Computed values

Within optB88-vdW//rev-vdW-DF2, the elementary step CH₃NC* → CH₂NC* + H* at the Al/Ru-terminated (110) surface of RuAl (remark: not checked against measurements) is found to have a reaction energy (each species adsorbed separately) of 0.31 eV. Within rev-vdW-DF2, the loss of one O atom from adsorbed HCOO to the Rh(100) surface, leaving HCO* and O* (remark: not checked against measurements) is found to have a reaction energy (each species adsorbed separately) of -0.02 eV. the reaction Ru(Me-amd)2(CO)2* + O* → Ru(Me-amd)(CO)2* + CH3NC(CH3)(O)NCH3* on Ru(0001) (Me-amd: N,N'-dimethylacetamidinate) was studied in r2SCAN+rVV10//rev-vdW-DF2 (remark: this method puts whole depositions too far uphill; a ligand is bound by another atom than usual), where its reaction energy (each species adsorbed separately) equals 0.71 eV. The ligand transfer Cl* + CF3COOH → CF3COO* + HCl, which hands CF3COO to a top Hf atom (originally bonded to 4 O and 3 Cl) on chlorinated monoclinic HfO2(-111), with 9.2 Cl per nm² (1.31 nm² cell) was studied in r2SCAN+rVV10 (remark: not checked against measurements; a far lower form of the product probably exists; includes the strain of a crowded layer; the product has a lower form), where its reaction energy (from the separated reactants to the separated products) equals 0.07 eV and its desorption energy of the gaseous product equals 0.29 eV. Within RPBE//rev-vdW-DF2, the step in which adsorbed CH₃C(O)₂CHC(CH₃)O and adsorbed O react to give adsorbed CH₃C(O)₂CHC(CH₂)O and adsorbed OH on Ir(100) (remark: not checked against measurements) is found to have a reaction energy (each species adsorbed separately) of -0.67 eV. The reaction Si-O + HCl → Si-Cl + H-O of one molecule with one Si-O bond in MgSiO₃ with an amorphous structure (single site picked for low TS energy, d(Si–O) = 1.63 Å, attacked Si coordination 4 O, leaving O coordination 1 Si + 2 Mg, angles to the bond at that O = 113°, 127°) was studied in rev-vdW-DF2 on r2SCAN+rVV10 geometries (remark: the same calculation in r2SCAN+rVV10 missed its lab check on reaction energies; a learned potential made the glass; other bonds change too; the search is unsure in glasses with a metal; the molecule falls apart with no barrier; the attacked bond doesn't fully break), where its reaction energy (from the free gas and the empty glass, negative if favourable) equals 0.51 eV. Within rev-vdW-DF2, the reaction Ni(tmeda)Cl2* + Si* → Ni(tmeda)Cl* + SiCl* on Ni(111) (tmeda: tetramethylethylenediamine) (remark: this method puts whole depositions too far uphill) is found to have a reaction energy (each species adsorbed separately) of -1.14 eV. the loss of one F atom from adsorbed PtF₄ to the Pt(111) surface, leaving PtF₃* and F* was studied in rev-vdW-DF2 (remark: this method puts whole depositions too far uphill), where its reaction energy (each species adsorbed separately) equals -0.02 eV. Within optB88-vdW//rev-vdW-DF2, the reaction AlCl2* → AlCl* + Cl* on Al/Co-terminated CoAl(110) precovered with 5.5 P per nm² (0.91 nm² cell) (remark: this method puts whole depositions too far uphill; the program warned about an electronic state) is found to have a reaction energy (each species adsorbed separately) of 0.89 eV. Within r2SCAN+rVV10, the reaction Si-H* + MnCp2 → Si-Mn(C5H5)* + CpH (ligand exchange on a hydrogen-ended surface) on H-saturated Si(100)-(2×1) dimer surface, one H per dimer atom (slab model with a 1.18 nm² lateral cell) (remark: not checked against measurements; the path was followed in a higher electronic state) is found to have a reaction energy (from the separated reactants to the adsorbed products, before desorption) of -0.69 eV and a desorption energy of the gaseous product of 0.90 eV. *CHCCHCHCHC decomposition to *CHCHCHC + *CHC over the Ni/Si-terminated (010) facet of NiSi (lattice constants b < a < c) was studied in r2SCAN+rVV10//rev-vdW-DF2 (remark: not checked against measurements; the surface itself rearranges), where its reaction energy (each species adsorbed separately) equals 0.56 eV. Within RPBE//r2SCAN+rVV10, the reaction Cl* + H* → HCl(g) (recombinative desorption) at the two atoms of the upper terrace's last dimer (Ge-Cl and Ge-H) on otherwise clean Si(001)-2×1 with rebonded SB steps (4.73 nm² cell) (remark: not checked against measurements; a structure isn't fully relaxed; the steps were kept buckled, though a level form with spins is lower in some methods) is found to have a reaction energy (to the separated products) of 1.32 eV, a reaction energy (to the adsorbed products, before desorption) of 1.42 eV and a desorption energy of the gaseous product of -0.10 eV. Within rev-vdW-DF2//r2SCAN+rVV10, the etch step F2(g) → 2 F (together on the site's own Ge), with the surface's Ge-Ge (the named bond) and Ge-Ge (the named bond) parted, which frees GeBr2F2 (the first reaction of F2 near the Ge-Ge back bond of (*Ge)2GeBr2; once the site has reacted with 1 Br2) on Ge(111) terminated with one Br per outermost Ge atom (periodic surface cell, 1.25 nm² in area) (remark: not checked against measurements; an adsorbed atom starts beneath the surface; includes the strain of a crowded layer) is found to have a reaction energy (from the separated reactants to the product) of -7.87 eV. Within RPBE//r2SCAN+rVV10, the reaction I* + H* → HI(g) (recombinative desorption) at an adatom and the nearest rest atom (Ge-I and Sn-H) on otherwise clean Ge(111)-2x2 adatom structure (slab model with a 1.66 nm² lateral cell) (remark: not checked against measurements) is found to have a reaction energy (to the separated products) of 0.81 eV, a reaction energy (to the adsorbed products, before desorption) of 0.89 eV and a desorption energy of the gaseous product of -0.08 eV. Within RPBE//rev-vdW-DF2, the cleavage of CF₂C(O)CHC(CF₃)O* into CF₂C(O)CC(CF₃)O* and H* on Al/Cu-terminated η2-CuAl(001) (setting with b shortest and a longest) (remark: not checked against measurements) is found to have a reaction energy (each species adsorbed separately) of 0.84 eV. Within optB88-vdW//rev-vdW-DF2, the reaction AlH(iPr-amd)* → AlH* + iPr-amd* on Co(0001) (iPr-amd: N,N'-diisopropylacetamidinate) (remark: this method puts whole depositions too far uphill) is found to have a reaction energy (each species adsorbed separately) of -0.02 eV. the cleavage of adsorbed AlH₂(hfac) into surface-bound AlH₂ and hexafluoroacetylacetonate fragments on Cu(111) (hfac: hexafluoroacetylacetonate) was studied in RPBE//rev-vdW-DF2 (remark: this method puts whole depositions too far uphill; a bond is so stretched that an adsorbate may be little more than its pieces), where its reaction energy (each species adsorbed separately) equals 2.12 eV. Within PBE0-D3(BJ) on r2SCAN+rVV10 geometries, the reaction Ge-Se + HF → Ge-F + H-Se of one molecule with one Ge-Se bond in GeSe₂ with an amorphous structure (one bond selected for low E_product, r = 2.4 Å, θ(Ge–Se–Ge) = 79°, nearest neighbors of attacked Ge: 4 Se, of leaving Se: 2 Ge) (remark: the same calculation in r2SCAN+rVV10 missed its lab check on reaction energies; a learned potential made the glass) is found to have a reaction energy (from the free gas and the empty glass, negative if favourable) of -0.10 eV. the reaction Ta(Cp)* → Ta(cyclo[CCHCHCHCH])* + H* on Si-terminated TaSi2(10-12) precovered with 11.8 Si per nm² (1.53 nm² cell) was studied in rev-vdW-DF2 (remark: this method puts whole depositions too far uphill), where its reaction energy (each species adsorbed separately) equals 0.28 eV. the reaction Hf(MeCp)* + H* → Hf* + MeCpH* on Si-terminated HfSi(210) (axes b < c < a) (MeCpH: 1-methylcyclopentadiene) was studied in optB88-vdW//rev-vdW-DF2 (remark: this method puts whole depositions too far uphill), where its reaction energy (each species adsorbed separately) equals 2.11 eV. The reaction Si-O + HBr → Si-Br + H-O of one molecule with one Si-O bond in borophosphosilicate glass (Si₂₈B₆P₄O₇₅, B:P:Si = 3:2:14) (at one Si–O–B site with a 140° angle, chosen for a low-energy product, scissile bond 1.6 Å, 4 O on the attacked Si, 1 B and 1 Si on the leaving O) was studied in r2SCAN+rVV10 (remark: this method missed its lab check on reaction energies; the glass is a bond-switching model), where its reaction energy (from the free gas and the empty glass, negative if favourable) equals -0.19 eV. Within r2SCAN+rVV10, the reaction Si-CH3 + HBr → Si-Br + CH4 of one molecule with one Si-CH3 bond in amorphous organosilicate dielectric (SiCOH) containing one -CH3 group per silicon atom (simulated as Si₂₂C₂₂O₃₃H₆₆) (one bond chosen as typical, d = 1.84 Å, attacked Si: O 1.63/1.63/1.63 Å, C 1.84 Å, leaving C: 3 H + 1 Si, at 111/111/111° to the bond) (remark: this method missed its lab check on reaction energies; the glass is a bond-switching model) is found to have a reaction energy (from the free gas and the empty glass, with the by-product removed to the gas, negative if favourable) of -1.03 eV. Within HSE06-D3(BJ)//r2SCAN+rVV10, the ligand transfer F* + SiF3Cl → Cl* + SiF4, which hands Cl to a top Zn atom (originally bonded to 4 F and 1 O) on fluorinated wurtzite ZnO(101̄0) with 11.9 F/nm² (periodic surface cell, 1.34 nm² in area) (remark: not checked against measurements; other bonds change too; the product has a lower form; the surface is metastable, as it has a lower form) is found to have a reaction energy (from the separated reactants to the separated products) of -0.31 eV and a desorption energy of the gaseous product of 0.49 eV. Within optB88-vdW//rev-vdW-DF2, the reaction SiH4* → SiH3* + H* on Si-terminated Mo3Si(110) precovered with 3.7 PF3 per nm² (1.35 nm² cell) (remark: not checked against measurements; the layer rearranges into a higher form than its reference, and a lower one may exist) is found to have a reaction energy (each species adsorbed separately) of 0.20 eV.